Compound	Symmetry	Method	Formation energy [eV per atom]
MgScIrNi	F4̄3m	GGA-PBEsol	-0.53